DFT results

At the r²SCAN molecular dynamics level, one impact of a neutral 35 eV Ar atom on rearranged configuration of F- and NH-bearing amorphous Si$_{3}$N$_{4}$ (incident along the surface normal, impact point 0.1 Å from the centre of the widest gap among the topmost atoms, path 0.24 Å from H at 1.7 Å below the top and 0.37 Å from N at 2.5 Å below the top, substrate at 0 K) (remark: one trajectory, not a mean; a learned potential made the glass) shows a minimum projectile–F distance along the trajectory of 2.50 angstrom, a minimum projectile–H distance along the trajectory of 1.44 angstrom, a minimum projectile–N distance along the trajectory of 1.69 angstrom, a minimum projectile–Si distance along the trajectory of 2.25 angstrom, a maximum recoil energy of any Si target atom of 1.10 eV and a maximum recoil energy of any N target atom of 12.39 eV.